Calculations on an O atom (bonded to 3 Ga at 1.86 to 1.89 Å) in amorphous In-Ga oxide (In:Ga = 1:2) (defect-free, quenched sample 1) with r2SCAN with semicore states (remark: such values missed their lab check; a learned potential made the glass) yield a nuclear quadrupole coupling constant C_Q of ¹⁷O of 3.62 MHz. Calculations on the polar Pca2₁ phase of ZrO2 with 6.25 cat.% Yb and compensating vacancies on 1.56% of O sites (zero external stress, random alloy modelled by one Zr30Yb2O63 SQS) with DFT-r2SCAN (remark: not checked against measurements) yield an a of 5.291 Å, a unit-cell parameter b of 5.084 Å and a lattice constant c of 5.121 Å. Calculations on a C interstitial defect in quartz (SiO2) (P3_221) (total magnetic moment 1 μB for q = +1 and 0 μB for q = 0) with DD-r2SCAN (remark: one charge is never the lowest (negative U); the same atoms are lower as another defect; such barriers missed their lab check, and real ones can be far lower) yield an E_b,p (classical, CC diagram, q = 0 before capture) of 2.21 eV and an activation barrier for capture of a hole at charge 0, Marcus model of 1.58 eV. Calculations on the reaction GeH3SiH3(g) → GeH2SiH3* + H* (dissociative adsorption) at the two atoms of one dimer (bare Si and bare Si) on adsorbate-free Si(001)-(2 × 1) (calculated in a cell of 2.36 square nanometers) with r2SCAN+rVV10 yield a TS bond length of the new Ge-Si bond of 3.01 Å, a TS bond length of the new H-Si bond of 1.58 Å and a TS bond length of the scissile Ge-H bond of 1.85 Å. With DFT-r2SCAN, we obtain for interstitial O2 in amorphous Ga-Zn-O (Ga:Zn = 1:5) (charge 0, as a triplet O2 molecule, with O bonded to Zn at 2.44 Å, and O bonded to Zn at 2.40 Å) (remark: a learned potential made the glass) a bond length d(O-O) of 1.228 Å, a highest harmonic vibrational frequency of the defect atoms (host fixed) of 1414 1/cm and an average Bader effective charge of the O in question of -0.12 e. With optB88-vdW//rev-vdW-DF2, we obtain for the elementary step cyclo[C(CHCH2)CHCHCHCH]* + O* -> cyclo[C(CHCH)CHCHCHCH]* + OH* on the Ir(211) surface (remark: not checked against measurements) a reaction energy relative to isolated adsorbed species, without coadsorbate interactions of 0.46 eV. With r2SCAN+rVV10, we obtain for SiH3(NMe2) adsorbed on bare monoclinic ZrO2(-111) (molecular adsorption, coverage 0.75 nm⁻²) (remark: not checked against measurements) a ΔE_ads (negative means binding) of -1.72 eV. With DFT-r2SCAN, we obtain for a Ga atom (bonded to 4 O; 3.08 Å from the defect) (the higher in coupling of 2 such) at an O vacancy holding two H (charge 0; as two H on metals; the missing O was bonded to 2 In and 2 Ga; nearest metals Ga at 1.8 Å, In at 2.1 Å, Ga at 2.4 Å, In at 2.5 Å and In at 3.6 Å) in InGaZnO4 (amorphous, quench rate = 270 K/ps) (remark: such values missed their lab check; a learned potential made the glass) a C_Q(⁷¹Ga) of 15.6 MHz and an EFG tensor asymmetry of 0.34. With PBEsol on rescaled r2SCAN geometries (VASP), we obtain for Ti substituting for In at an intrinsic stacking fault (ISF) on (111) in indium antimonide InSb (F-43m) (charge state +1) (remark: not checked against measurements; uncertain by about 0.005 eV from the potential step across the fault) a dopant segregation energy at the site closest to the fault plane, taken from the side of the polar fault with the lower dopant energy, negative values meaning segregation is favored of -0.095 eV. Calculations on the reaction Mo(N(CH3)2)4* → Mo(CH3NCH2)(N(CH3)2)3* + H* on Mo(110) precovered with 9.1 NH per nm² (1.75 nm² cell) with RPBE//rev-vdW-DF2 (remark: the layer rearranges into a higher form than its reference, and a lower one may exist) yield a transition-state energy relative to the gas-phase reactant of 3.49 eV and a transition-state energy relative to that on the clean surface, both referenced to the gas phase of 3.75 eV. Calculations on a free-standing (001) film of 6 cation layers cut from polar orthorhombic (Pca21) HfO2 (polar axis c, 1×2 cell, with 1 × (F⁻ added on the positive face and O replaced by F on the negative face) per 52 Å² cell) with r2SCAN on r2SCAN+rVV10 geometries (remark: not checked against measurements) yield an energy of the uncleaved crystal above the bulk monoclinic phase (space group P21/c) of 61.7 meV per cation and a vacuum-level shift on going from the negatively to the positively polarised face of -0.25 eV. With HSE06 on r2SCAN geometries, we obtain for an O atom (bonded to 3 In; 3.05 Å from the defect) at interstitial H (charge -1; as a hydroxyl; nearest metals In at 2.7 Å, In at 2.8 Å, In at 2.9 Å, In at 3.0 Å and In at 3.1 Å) in a-In2O3 (remark: such values missed their lab check; a learned potential made the glass; it may ionize in a larger cell; metals trap two of the electrons, and in HSE06 such forms are almost never as stable as charge +1) a nuclear quadrupole coupling constant C_Q of ¹⁷O of 5.87 MHz.